Calculated properties

[DFT-r2SCAN] ordered Cd0.5Zn0.5O (Pna21), (110) face: surface energy = 1.03 J/m²
[DFT-HSE06] Al2SiSe (I-42d): complexity factor of the holes in HSE06 = 6.6, hole mass in HSE06, in the lightest direction = 0.54 mₑ, hole mass in HSE06, in the heaviest direction = 0.82 mₑ, least vertical distance from the holes' band to the next, near its edge, in HSE06 = 0.03 eV, assured complexity factor of the holes in HSE06 = 2.0, assured density-of-states mass of the holes in HSE06 = 1.51 mₑ
[DFT-r2SCAN] Mn6Sc2S9 (P-31m): bulk modulus = 73 GPa
[DFT-r2SCAN] MgScZr2N4 (I-4m2): contrast of the reflectance between polarisations at 633 nm = 11 points